Slip by 1/3[1-100] on (0001) in GaP in P63mc (in the glide set) was studied in LDA on r2SCAN geometries (remark: not checked against measurements), where its unstable stacking fault energy γ_usf with relaxation only normal to the slip plane equals 1463 mJ/m² and its γ-surface energy at the full slip vector, atoms relaxed only perpendicular to the slip plane equals -26.5 mJ/m². gaseous MnO3Cl (name: chlorotrioxomanganese) was studied in CCSD(T)//ωB97X-D3(BJ) (remark: not checked against measurements; a large triples correction), where its IP_vert equals 12.88 eV and its adiabatic ionisation potential (AIP) for forming the rearranged cation equals 12.14 eV. gaseous CF2=CH (name: 2,2-difluorovinyl radical) was studied in ωB97X-D3(BJ), where its zero point energy (ZPE) equals 0.639 eV, its lowest harmonic frequency equals 417 cm-1 and its highest harmonic frequency equals 3358 cm-1. The band of the bend of SiH bonded to three Si (2 modes per cell) at the reacting site after the step GeH4(g) → GeH3* + H* (at an adatom and the nearest rest atom (bare Si and bare Si)) on clean Si(111)-2×2 with adatoms (1.5 nm² surface cell) was studied in rev-vdW-DF2 (remark: not checked against measurements; the product may have lower forms), where its absolute IR intensity A per cell (E-field perpendicular to the surface) equals 0.0 km/mol. The reaction MoO2Cl2 → MoO2Cl2* (between the inhibitors) at a full inhibitor layer of pivalic acid (bound by tBuCOOH → C5H9O* + O* + ½ H2; 2.6 per nm²) on bare Mo(110) (1.54 nm² cell, gas at 10 Pa) was studied in transition-state theory on rev-vdW-DF2//r2SCAN+rVV10 (remark: not checked against measurements; from a constrained structure, not a true saddle; the inhibitors move aside, over an unknown barrier; the top may be a constrained point on the way into the layer; with estimated vibrations), where its log10[k(400 °C)/s⁻¹] for the adsorbed precursor state reacting equals 8.8. Within HSE06, Pca2₁ HfO₂ with 9.38% Mn on cation sites, compensated by vacancies on 4.69% of O sites (zero stress, single Hf₂₉Mn₃O₆₁ SQS, single domain, axis 1 ∥ long axis, axis 3 ∥ P (fluorite reference)) (remark: not checked against measurements; the polar phase is strongly distorted) is found to have an elastic stiffness constant C44 of 68 GPa, an elastic stiffness constant C55 of 40 GPa and an elastic stiffness constant C66 of 59 GPa. Within r2SCAN+rVV10, MoCl5 adsorbed on a full inhibitor layer of benzotriazole (bound by benzotriazole → C6H4N3* + ½ H2; 5.0 per nm²), less one molecule per cell, on bare TiN(100) (1.78 nm² cell) (remark: it binds more strongly between the inhibitors; its electronic state is in doubt; the adsorbed precursor is ionized, so this holds only at about one per cell) is found to have a d_min(Cl_molecule–H_inhibitor) of 2.75 Å, a Δz of the precursor's Mo from the undisturbed layer's top heavy atom, positive above it of 3.1 Å and a Bader net charge of the adsorbate of -0.60 e. Within ωB97M-V/C-PCM//B3LYP-D4, the aqueous cleavage of the Si-Si bond of Si(GeH3)2(OH)-SiH3 (a cluster model of SiGe) by OH⁻ (3 further explicit waters, etchant at 1 mol/L, associative path) (remark: this method missed its lab check) is found to have a ΔG(separated reactants → product complex) at 25 °C of -106.2 kJ/mol. Within r2SCAN, N on O's site in amorphous InGaZnO4 (charge -1, as a nitride ion, with N bonded to Ga at 1.91 Å, Zn at 1.92 Å, Ga at 1.94 Å, In at 2.18 Å) (remark: a learned potential made the glass) is found to have a harmonic frequency of the defect's highest localized mode with the host clamped of 713 cm-1 and a Bader effective charge of that N of -1.60 e. a-InGaZnO (In:Ga:Zn = 4:1:1) with one O atom replaced by N (parent site O, CN = 4: Zn (2.02 Å), In (2.16, 2.16, 2.39 Å)) was studied in HSE06 (relaxed in HSE06) (remark: a learned potential made the glass; not checked against measurements, and a related check on crystals missed; one site in one model), where its U_eff equals 0.16 eV. A C atom (bonded to H and 2 C, and to Al of the surface) of intact adsorbed ZrCp(NMe2)3 on clean (0001) face of Al₂O₃ in the alpha phase (areal coverage of 0.73 per square nanometer) was studied in r2SCAN ΔSCF on r2SCAN+rVV10 geometries (remark: not checked against measurements; partly dissociated, with a bond stretched by over 18%; at best metastable, as a reacted form is lower), where its core-level C 1s binding-energy shift (relative to C bonded to H, 2 C and Zr in gaseous ZrCp(NMe2)3) equals -0.49 eV, its initial-state part of the C 1s shift (relative to C bonded to H, 2 C and Zr in gaseous ZrCp(NMe2)3) equals 0.29 eV and its final-state (screening) part of the C 1s shift (relative to C bonded to H, 2 C and Zr in gaseous ZrCp(NMe2)3) equals -0.78 eV. Within DD-PBE0 on r2SCAN geometries, an extra Cu atom in hydrogenated amorphous silicon, with 10% H (Fermi level at mid-gap) (remark: not checked against measurements; a learned potential made the glass) is found to have a lowest-energy charge state of 1 e.